First-principles data

With optB86b-vdW, we obtain for a bilayer of GaSe-type GaInS2 (S-Ga-In-S from the bottom) midway between AbbA BccB and AbbA CaaC stacking (site letters run upward through the stack, cations lowercase and anions uppercase) (remark: not checked against measurements) a total energy minus that of the AbbA BccB stacking sequence of 17.94 meV per unit cell, a distance from the top atomic plane of the lower layer to the bottom atomic plane of the upper layer of 3.151 Å and an electrostatic potential offset between vacuum plateaus (top minus bottom) of -665.7 mV. Calculations on a bilayer of GaSe-type GaInSe2 (Se-Ga-In-Se from the bottom) midway between AbbA BccB and AbbA CaaC stacking (site letters run upward through the stack, cations lowercase and anions uppercase) with optB86b-vdW (remark: not checked against measurements; sensitive to the choice of valence shells) yield a total energy minus that of the AbbA BccB stacking sequence of 19.10 meV per unit cell and a distance from the top atomic plane of the lower layer to the bottom atomic plane of the upper layer of 3.238 Å. With HSE06-D3(BJ) on r2SCAN+rVV10 geometries, we obtain for a parallel bilayer of GaS in AbbA AbbA stacking (at +4% biaxial strain, sites lettered from the bottom, anions in capitals) (remark: not checked against measurements; sensitive to the layer spacing, which this method didn't relax) a total energy minus that of the AbbA BccB stacking sequence of 105.48 meV per unit cell. Calculations on a bilayer of GaSe-type Ga2SSe (Se-Ga-Ga-S from the bottom) on GaSe in AbbA AbbA stacking (stacking sequence read from the bottom up, capital letters denote anions, lattice-matched by strain) with HSE06-D3(BJ) on r2SCAN+rVV10 geometries (remark: not checked against measurements; sensitive to the layer spacing, which this method didn't relax) yield a total energy minus that of the AbbA BccB stacking sequence of 101.69 meV per unit cell. With HSE06-D3(BJ) on r2SCAN+rVV10 geometries, we obtain for a bilayer of GaSe-type GaInS2 (S-Ga-In-S from the bottom) on GaSe in AbbA AbbA stacking (stacking sequence read from the bottom up, capital letters denote anions, lattice-matched by strain) (remark: not checked against measurements; sensitive to the layer spacing, which this method didn't relax) a total energy minus that of the AbbA BccB stacking sequence of 105.92 meV per unit cell. Calculations on a bilayer of GaSe-type Ga2SSe (S-Ga-Ga-Se from the bottom) on GaS midway between AbbA BccB and AbbA CaaC stacking (stacking sequence read from the bottom up, capital letters denote anions, lattice-matched by strain) with LDA (remark: not checked against measurements) yield a total energy minus that of the AbbA BccB stacking sequence of 14.58 meV per unit cell, a distance from the top atomic plane of the lower layer to the bottom atomic plane of the upper layer of 3.135 Å and an electrostatic potential offset between vacuum plateaus (top minus bottom) of 211.1 mV.